First-principles data

bare Mo(110), bis(tert-butylimido)bis(dimethylamido)molybdenum adsorbed on a full inhibitor layer of butanal (bound by butanal → C4H7O* + ½ H2; 5.9 per nm²), 1.54 nm² cell, gas at 10 Pa
functional: transition-state theory on rev-vdW-DF2//r²SCAN+rVV10
remark: not checked against measurements; with estimated vibrations
log10 of the equilibrium site occupancy (fraction of sites) by the intact molecule at 250 °C, neglecting reactions: -10.8

α-Al₂O₃(0001), hydroxylated, 15.3 bridging OH groups/nm², reaction O-H* + HfI4 → O-HfI3* + HI (first ligand exchange), lateral cell area of 1.37 nm²
functional: r²SCAN+rVV10
remark: this method missed its lab check on barriers; a lower path may exist; a more strongly bound state lies off this path
energy barrier measured from the adsorbed state: 1.13 eV

a-InGaZnO₄ with OH coverage of 6.9 nm⁻², O atom (bonded to H and C, and to Ga of the surface; donating an H bond to O) of intact adsorbed MeOH, adsorbed at an areal density of 0.86/nm²
functional: r²SCAN ΔSCF on r²SCAN+rVV10 geometries
remark: not checked against measurements; one small patch, and a learned potential made the glass; the surface is metastable, as it has a lower form; at best metastable, as a reacted form is lower
ΔBE(O 1s) vs. O bonded to H and C in MeOH(g): -0.88 eV
initial-state part of the O 1s shift (relative to O bonded to H and C in gaseous MeOH): 1.16 eV
final-state (screening) part of the O 1s shift (relative to O bonded to H and C in gaseous MeOH): -2.04 eV

H₃O⁺-assisted cleavage of the Si–N bond of Si(NHSiH₃)F₂-NHSiH₃ (a Si3N4 model cluster) by HF in water, reactants plus 3 explicit H2O, preformed etchant complex conc. 1 M, associative mechanism
functional: PBE0-D3(BJ)/SMD//B3LYP-D4
remark: this method missed its lab check
ΔG(TS5) vs. separated reactants (H transfer, 25 °C): -53.8 kJ mol⁻¹
ΔG of the fifth intermediate (adduct) vs. separated reactants at 25 °C: -57.5 kJ mol⁻¹
Gibbs energy of the sixth activated complex (Si-N cleavage) minus the summed Gibbs energies of the isolated reactants at 25 °C: -10.2 kJ mol⁻¹
Gibbs free energy of the product complex relative to the separated reactants at 25 °C: -69.2 kJ mol⁻¹

Sn at the Σ9 (221)[1-10] symmetric tilt grain boundary in fcc Au, substituting for Au 2.5 Å from the boundary plane, one solute atom per 0.77 nm²
functional: r2SCAN
remark: this method missed its lab check
segregation energy relative to a substitutional site in bulk Au (negative = favorable segregation): -0.27 eV

bare W(110), reaction Zr(NMe2)4 → C8H23N4Zr* + H* (by C-H scission; Zr(NMe2)4 = tetrakis(dimethylamido)zirconium) at a full inhibitor layer of (dimethylamino)trimethylsilane (bound by SiMe3(NMe2) → SiC5H14N* + ½ H2; 2.0 per nm²), less one molecule per cell,, 1.48 nm² cell
functional: optB88-vdW//r²SCAN+rVV10
remark: not checked against measurements; other bonds change too
transition-state level, with the zero of energy at the separated reactants: -1.29 eV
reaction barrier from the adsorbed state: 0.59 eV
TS energy on the inhibited surface relative to that on the uninhibited surface, each at its best site: 1.80 eV
ΔE, separated reactants → adsorbed products: -2.45 eV

clean (110) surface of rutile-phase TiO₂ following HBr adsorption to a coverage of 1.7 molecules/nm², A = 1.15 nm² per surface cell
functional: RPBE//r²SCAN+rVV10
remark: sensitive to the slab's thickness
surface-modification-induced change in vacuum level relative to the electrostatic potential at the slab center: 0.32 eV

orthorhombic TiSi₂ (Fddd, no. 70), off-center substitutional S at the Ti site, lattice parameters ordered a < b < c
functional: PBEsol
remark: not checked against measurements
relative formation energy of S (most stable site = 0) under extreme Ti-rich conditions, at which a native defect forms at no energy cost: 5.65 eV
relative formation energy of S (most stable site = 0) under extreme Si-rich conditions, at which a native defect forms at no energy cost: 0.36 eV
ΔE_f relative to the most stable S site (midpoint chemical potentials): 3.00 eV

O-terminated TiN(111) (1 ML of O on the sites of the next N layer, with H on one third of the O atoms), F atom (bonded to B; accepting an H bond from O; one of 3 alike) of intact adsorbed BF3, adsorbed at an areal density of 1.08/nm²
functional: r²SCAN ΔSCF on r²SCAN+rVV10 geometries
remark: its lab check passed, but had no case like this; an idealized termination
E_B(F 1s) (E_F = 0, calibrated to one experimental line): 686.23 eV

monoclinic HfO₂ (P2₁/c, no. 14), point defect Cu_Hf, ground-state configuration in each charge state
functional: HSE06
remark: the spin is unsure; not checked against measurements
trap level E_t − E_v (-/2-): 1.51 eV
pressure derivative of the (-1/-2) level position above the valence-band maximum: 31 meV/GPa
pressure derivative of the (-1/-2) level depth below the conduction-band minimum: -31 meV/GPa

a-InGaZnO (In:Ga:Zn = 2:1:2), O atom (bonded to 2 In and 1 Ga at 1.86 to 2.08 Å), undefected host, quenched structure no. 2
functional: LAK on r²SCAN geometries
remark: such values missed their lab check; a learned potential made the glass
¹⁷O quadrupole coupling C_Q (eQV_zz/h): 5.58 MHz

gas-phase reaction MoCl5(OMe) → MoCl5 + OMe
functional: a collision-limit estimate on r²SCAN-D4//PBE0-D3(BJ)
remark: not checked against measurements
upper bound on log10(k∞/s⁻¹) at 200 °C: -4.1
upper bound on log10(k∞/s⁻¹) at 300 °C: -0.1
upper bound on log10(k∞/s⁻¹) at 400 °C: 2.7

Ru(cyclo[C(CH(CH3)2)CHCHC(CH2)CHCH]) adsorbed on Ru(0001)
functional: rev-vdW-DF2
net atoms-in-molecules (AIM) charge of the adsorbate: -0.47 e
ΔΦ upon adsorption (1 adsorbate per 1.59 nm²): -1.05 eV
highest harmonic wavenumber of the adsorbate: 3039 cm-1

tetragonal Pd₅AgP (P4/mmm, no. 123), structure optimized with r2SCAN
functional: HSE06 + Boltzmann transport with a constant mean free path
remark: not checked against measurements
transverse orbital magnetoresistance Δρ/ρ at Bλ = 100 T nm (averaged over three axes): 1.3 %
transverse orbital magnetoresistance Δρ/ρ at Bλ = 1000 T nm (averaged over three axes): 52 %
orbital contribution to the longitudinal magnetoresistance at Bλ = 100 T nm, averaged over x, y and z: 0.29 %
orbital contribution to the longitudinal magnetoresistance at Bλ = 1000 T nm, averaged over x, y and z: 6.8 %

gas-phase reaction Ga(tBu)3 → Ga(tBu)2 + tBu
functional: a collision-limit estimate on r²SCAN-D4//PBE0-D3(BJ)
remark: not checked against measurements
upper bound on log10(k∞/s⁻¹) at 200 °C: -2.2
upper bound on log10(k∞/s⁻¹) at 300 °C: 1.8
upper bound on log10(k∞/s⁻¹) at 400 °C: 4.7

CsC8 (P6/mmm)
functional: r2SCAN
cell parameter a: 4.950 angstrom
c-axis length: 6.044 angstrom

Rh adatoms on Rh(111), lateral cell area: 1.01 nm²
functional: RPBE//rev-vdW-DF2
remark: not checked against measurements; lies above a mixture of thinner and denser layers in rev-vdW-DF2
average formation energy per adsorbate at a coverage of 4.0 nm⁻², relative to bulk Rh: 0.82 eV
average formation energy per adsorbate at a coverage of 6.0 nm⁻², relative to bulk Rh: 0.64 eV
average formation energy per adsorbate at a coverage of 7.9 nm⁻², relative to bulk Rh: 0.45 eV
average formation energy per adsorbate at a coverage of 9.9 nm⁻², relative to bulk Rh: 0.37 eV
average formation energy per adsorbate at a coverage of 11.9 nm⁻², relative to bulk Rh: 0.23 eV
average formation energy per adsorbate at a coverage of 13.9 nm⁻², relative to bulk Rh: 0.13 eV

tetragonal Mo₂N (I4₁/amd, no. 141), free-standing (001) slab, 0.79 nm thick,, thickness of 12 atomic planes
functional: PBEsol + non-self-consistent spin-orbit coupling on rescaled r²SCAN geometries
electronic density of states at the Fermi energy, N(E_F): 0.451 states/(eV atom)

dissociative ionization of gaseous TaClBr into TaBr + Cl⁺ + 2 e⁻ by electron impact
functional: CCSD(T)//ωB97X-D3(BJ)
remark: not checked against measurements; includes a large, rough spin-orbit shift; a ground state's spin is unsure
thermodynamic threshold energy at 0 K: 17.95 eV

polar dissociation of an isolated WO₂ molecule to WO⁺ and O⁻ by electron impact
functional: CCSD(T)//ωB97X-D3(BJ)
remark: not checked against measurements; some of this molecule's thresholds have a large triples correction
thermodynamic threshold energy at 0 K: 13.28 eV

hydroxylated monoclinic ZrO2(-111), with 4.5 bridging OH per nm², reaction O-H* + HfCl4 → O-HfCl3* + HCl at a full inhibitor layer of trimethoxy(propyl)silane (bound by Si(nPr)(OMe)3 + H* → SiC5H13O2* + CH4O; 2.3 per nm²), less one molecule per cell,, 1.33 nm² cell
functional: optB88-vdW//r²SCAN+rVV10
remark: not checked against measurements
ΔE, separated reactants → adsorbed products: -2.32 eV
reaction energy including product desorption, relative to the separated reactants: -1.84 eV

the aqueous cleavage of the Sn-N bond of Sn(OH)3-NHSn(OH)3 (a cluster model of the oxidised surface of a nitride of Sn) by acid hydrolysis with H3O⁺, 3 further explicit waters, etchant at 1 mol/L, hydrolysis
functional: ωB97M-V/SMD//B3LYP-D4
remark: this method missed its lab check; rough, as its top isn't a saddle; the metal has fewer neighbors than in many solids, so may react far more easily than its film; the metal may hold too few waters; ωB97M-V's barriers on metals are below measured ones; forms with a further bridge, which can be much lower, were left out
gas-phase electronic energy component of the Gibbs free energy of activation at 25 °C: 76.5 kJ mol⁻¹
continuum solvation component of the Gibbs free energy barrier at 25 °C: -9.8 kJ mol⁻¹
zero-point component ΔE_ZPE of the Gibbs activation energy at 25 °C: -10.2 kJ mol⁻¹
thermal enthalpy component of the free energy barrier at 25 °C: 0.9 kJ mol⁻¹
−TΔS contribution to ΔG‡ at 25 °C: -2.8 kJ mol⁻¹

isolated Re⁰–Re⁰ atom pair, head-on impact, CM-frame energies, lowest electronic state obtained
functional: scalar-relativistic r²SCAN
remark: not checked against measurements
turning-point distance for a collision energy of 300 eV: 0.984 angstrom
turning-point distance for a collision energy of 1000 eV: 0.761 angstrom
turning-point distance for a collision energy of 3000 eV: 0.580 angstrom

surface reaction Me-amd(ads) + H₂O₂(ads) → HMe-amd(ads) + OOH(ads) on Ir(111), HMe-amd: N,N'-dimethylacetamidine, Me-amd: N,N'-dimethylacetamidinate
functional: rev-vdW-DF2
length of the breaking O-H bond in the transition state: 1.22 angstrom
N-H bond length in the transition state (forming bond): 1.29 angstrom
absolute value of the transition-state imaginary frequency, frozen slab: 757 cm-1
Q_ads^TS (Bader, net): -0.25 e
ZPE correction to E_a,fwd: -0.10 eV

N(CH₃)₂* → CH₃NCH₂* + H* on the Si-terminated (101̄1) surface of hexagonal MoSi₂
functional: rev-vdW-DF2
remark: this method missed its lab check
energy barrier for the surface reaction from the adsorbed initial state: 1.08 eV

clean Cu(100), ordered monolayer of the thiol C12H23F3S (R-SH → RS* + ½ H2, R = 12,12,12-trifluorododecyl), packing density 4.51 molecules/nm², 2 per supercell
functional: r²SCAN+rVV10 on rev-vdW-DF2 geometries
remark: not checked against measurements
Φ_bare: 4.65 eV

aqueous cleavage of the Si-O bond of Si(CH2SiH3)(OH)2-OSiH3 (a cluster model of a low-k film or a silane's monolayer) by acid hydrolysis with H3O⁺, adduct-free direct alternative to the lowest reaction path identified, at 1 M etchant with 3 more explicit waters
functional: LC-ωPBE-D3(BJ)/SMD//B3LYP-D4
remark: this method missed its lab check; probably too high, as the hydronium must stay beside the bond
ΔG‡ at 25 °C (maximum rise in G from the reactants or any prior minimum): 97.3 kJ mol⁻¹

fluorinated β-Ga2O3(010), with 11.6 F per nm², ligand transfer F* + HCOOH → HCOO* + HF, which hands HCOO to a top Ga atom (originally bonded to 3 F and 2 O), 1.37 nm² cell
functional: r²SCAN+rVV10
remark: the product has a lower form; the surface is metastable, as it has a lower form
zero-point contribution to the reaction energy with reactants and products both at infinite separation: -0.04 eV

gas-phase reaction SnH2F2 → SnH2F + F
functional: a collision-limit estimate on CCSD(T)//PBE0-D3(BJ)
remark: not checked against measurements
upper bound on log10(k∞/s⁻¹) at 200 °C: -37.2
upper bound on log10(k∞/s⁻¹) at 300 °C: -27.7
upper bound on log10(k∞/s⁻¹) at 400 °C: -21.0

reaction 2 TaI5(g) + 11 [Al(CH3)2Cl]2(g) → Ta2Al(s) + 10 Al(CH3)2I(g) + 11 Al(CH3)Cl2(g) + 13 CH3(g)
functional: r²SCAN+rVV10//rev-vdW-DF2
remark: this method missed its lab check, putting depositions too far uphill
electronic contribution to the reaction energy: 33.91 eV
Δ_rG at 200 °C, p_i = 1 bar for every gas: 15.35 eV
Δ_rG at 300 °C, p_i = 1 bar for every gas: 11.91 eV
Δ_rG at 400 °C, p_i = 1 bar for every gas: 8.50 eV

gas-phase reaction Ca(NEt2)2 → CaH(NEt2) + EtN=CHMe
functional: PBE0-D3(BJ)
modulus of the imaginary harmonic frequency of the transition structure: 243 cm-1
C-H distance of the breaking bond at the TS: 2.241 angstrom
Ca-N distance of the breaking bond at the TS: 2.417 angstrom
forming Ca-H bond length in the transition state: 2.110 angstrom

N–Ru pair (neutral atoms, isolated), pair energy minus the sum of the isolated-atom energies, lowest state found
functional: scalar-relativistic CCSD(T)
remark: not checked against measurements
interaction energy ΔE_int at 0.15 Å: 10109.5 eV
interaction energy ΔE_int at 0.2 Å: 5953.9 eV
interaction energy ΔE_int at 0.25 Å: 3746.0 eV
interaction energy ΔE_int at 0.3 Å: 2447.3 eV
interaction energy ΔE_int at 0.35 Å: 1660.0 eV
interaction energy ΔE_int at 0.4 Å: 1167.9 eV